Computed values

compound  symmetry  case  method  remark  ΔE_H* (HSE06) [eV]  HSE06-calculated ΔE_H* − ΔE_CO* [eV]
AgPbCuTe3  P21/m  (001) surface  the study of adsorption in HSE06 (starting from r²SCAN+rVV10's structures)  at this coverage  0.311  0.38